According to r2SCAN meta-GGA, Sn-doped polar orthorhombic (Pca2_1) ZrO$_{2}$ with Sn on 6.25% of the cation sites and uncompensated vacancies on 1.56% of the O sites (unstressed, disorder represented by a single Zr$_{30}$Sn$_{2}$O$_{63}$ quasirandom cell) (remark: not checked against measurements) has a Hill bulk modulus of 182 GPa and a Hill shear modulus of 97 GPa.
According to r2SCAN meta-GGA, ZrO$_{2}$ in the polar orthorhombic Pca2_1 structure with Al replacing 6.25% of the cations and O vacancies on 1.56% (compensating) and 1.56% (uncompensated) of the O sites (unstressed, disorder represented by a single Zr$_{30}$Al$_{2}$O$_{62}$ quasirandom cell) (remark: not checked against measurements; uncertain, as one strain is very soft) has a Hill bulk modulus of 188 GPa and a Hill shear modulus of 84 GPa.
According to DFT (PBEsol), Sn-doped polar orthorhombic (Pca2_1) HfO$_{2}$ with Sn on 3.12% of the cation sites and uncompensated vacancies on 3.12% of the O sites (unstressed, disorder represented by a single Hf$_{31}$SnO$_{62}$ quasirandom cell) (remark: not checked against measurements) has a Hill bulk modulus of 205 GPa and a Hill shear modulus of 105 GPa.
According to DFT-LDA, iron-doped ZrO$_{2}$ in the polar Pca2_1 phase, Fe on 6.25% of cation sites with compensating V_O on 1.56% of O sites (unstressed, disorder represented by a single Zr$_{30}$Fe$_{2}$O$_{63}$ quasirandom cell) (remark: not checked against measurements) has a Hill bulk modulus of 218 GPa and a Hill shear modulus of 96 GPa.
At the HSE06 hybrid DFT level, polar orthorhombic (Pca21) HfO2 with Ce on 3.12% of the cation sites (stress-free, one quasi-random Hf31CeO64 cell) (remark: not checked against measurements) shows a Hill bulk modulus of 220 GPa and a Hill shear modulus of 117 GPa.
According to r2SCAN meta-GGA, neodymium-doped HfO$_{2}$ in the polar Pca2_1 phase, Nd on 6.25% of cation sites with compensating V_O on 1.56% of O sites (unstressed, disorder represented by a single Hf$_{30}$Nd$_{2}$O$_{63}$ quasirandom cell) (remark: not checked against measurements) has a Hill bulk modulus of 205 GPa and a Hill shear modulus of 105 GPa.
According to HSE06 hybrid DFT, samarium-doped Hf$_{0.5}$Zr$_{0.5}$O$_{2}$ in the polar Pca2_1 phase, Sm on 12.5% of cation sites with compensating V_O on 3.12% of O sites (unstressed, disorder represented by a single Hf$_{14}$Zr$_{14}$Sm$_{4}$O$_{62}$ quasirandom cell) (remark: not checked against measurements; the polar phase is strongly distorted) has a Hill bulk modulus of 189 GPa and a Hill shear modulus of 88 GPa.
According to r2SCAN+rVV10, monoclinic (P21/c) ZrO2 with Ga on 12.5% of the cation sites and F on 6.25% of the anion sites (stress-free, one quasi-random Zr28Ga4O60F4 cell) (remark: not checked against measurements) has a Hill bulk modulus of 197 GPa and a Hill shear modulus of 81 GPa.
At the r2SCAN+rVV10 level, polar orthorhombic (Pca21) Hf0.5Zr0.5O2 with La on 6.25% of the cation sites and compensating vacancies on 1.56% of the O sites (stress-free, one quasi-random Hf15Zr15La2O63 cell) (remark: not checked against measurements) shows a Hill bulk modulus of 203 GPa and a Hill shear modulus of 102 GPa.
At the r2SCAN+rVV10 level, monoclinic (P21/c) ZrO2 with Gd on 6.25% of the cation sites and Nb on 6.25% of the cation sites (stress-free, one quasi-random Zr28Gd2Nb2O64 cell) (remark: not checked against measurements) shows a Hill bulk modulus of 157 GPa and a Hill shear modulus of 89 GPa.
According to r2SCAN+rVV10, zinc-doped Hf$_{0.5}$Zr$_{0.5}$O$_{2}$ in the polar Pca2_1 phase, Zn on 6.25% of cation sites with compensating V_O on 3.12% of O sites (unstressed, disorder represented by a single Hf$_{15}$Zr$_{15}$Zn$_{2}$O$_{62}$ quasirandom cell) (remark: not checked against measurements) has a Hill bulk modulus of 208 GPa and a Hill shear modulus of 97 GPa.
At the HSE06 hybrid DFT level, polar orthorhombic (Pca21) ZrO$_{2}$ with C on 3.12% of the cation sites (unstressed, disorder represented by a single Zr$_{31}$CO$_{64}$ quasirandom cell) (remark: not checked against measurements) shows a Hill bulk modulus of 198 GPa and a Hill shear modulus of 100 GPa.
At the r2SCAN meta-GGA level, beryllium-doped ZrO$_{2}$ in the polar Pca2_1 phase, Be on 9.38% of cation sites with compensating V_O on 4.69% of O sites (unstressed, disorder represented by a single Zr$_{29}$Be$_{3}$O$_{61}$ quasirandom cell) (remark: not checked against measurements; a more distorted form of the stress-free polar phase is lower) shows a Hill bulk modulus of 189 GPa and a Hill shear modulus of 83 GPa.
At the HSE06 hybrid DFT level, polar orthorhombic (space group No. 29) ZrO$_{2}$ co-substituted with Al (3.12% of cation sites) and Gd (3.12% of cation sites) plus compensating O-site vacancies (1.56% of O sites) (unstressed, disorder represented by a single Zr$_{30}$AlGdO$_{63}$ quasirandom cell) (remark: not checked against measurements) shows a Hill bulk modulus of 192 GPa and a Hill shear modulus of 94 GPa.
At the r2SCAN+rVV10 level, monoclinic (P21/c) ZrO2 with Ge on 3.12% of the cation sites (stress-free, one quasi-random Zr31GeO64 cell) (remark: not checked against measurements) shows a Hill bulk modulus of 178 GPa and a Hill shear modulus of 86 GPa.
According to DFT-LDA, polar orthorhombic (Pca21) Hf0.5Zr0.5O2 with Co on 3.12% of the cation sites and compensating vacancies on 1.56% of the O sites (stress-free, one quasi-random Zr16Hf15CoO63 cell) (remark: not checked against measurements; the gap is narrow, which makes responses unsure) has a Hill bulk modulus of 219 GPa and a Hill shear modulus of 106 GPa.